{"formula": "AlCsTe2", "sg": "I4/mcm, no. 140", "xc": "r2SCAN+rVV10", "formation energy [eV/atom]": -1.0}
{"formula": "Pb4Te5Zn", "sg": "P3m1, no. 156", "xc": "r2SCAN", "formation energy [eV/atom]": -0.5}
{"formula": "BrNZn2", "sg": "Pna21, no. 33", "xc": "r2SCAN", "formation energy [eV/atom]": -0.5}
{"formula": "CuLi4O4Tm", "sg": "C2/m, no. 12", "xc": "r2SCAN", "formation energy [eV/atom]": -2.2}
{"formula": "ilmenite-type ZnSiO3", "sg": "R-3", "lab value": "ZnSiO3 (phase not stated): formation enthalpy -1260 kJ/mol (298 K)", "xc": "r2SCAN+rVV10", "formation energy [eV/atom]": -2.4}
{"formula": "FeOsSiTi", "sg": "P4/nmm, no. 129", "xc": "r2SCAN", "formation energy [eV/atom]": -0.6}
{"formula": "CsAsO2", "sg": "P-4", "xc": "r2SCAN", "formation energy [eV/atom]": -1.6}
{"formula": "PtW3", "sg": "P63/mmc, no. 194", "xc": "r2SCAN", "formation energy [eV/atom]": 0.1}
{"formula": "MgNiB", "sg": "Pnma", "xc": "PBEsol", "formation energy [eV/atom]": -0.2}
{"formula": "AsGePt", "sg": "P21/c, no. 14", "xc": "HSE06", "formation energy [eV/atom]": -0.5}
{"formula": "paralaurionite (ClHOPb)", "lab value": "ClHOPb (laurionite, Pnma): formation enthalpy -110.1 kcal/mol, or -1.194 eV/atom", "xc": "vdW-DF-cx", "formation energy [eV/atom]": -1.2}
{"formula": "AsCrNa2", "sg": "Cmcm, no. 63", "xc": "r2SCAN+rVV10", "formation energy [eV/atom]": -0.3}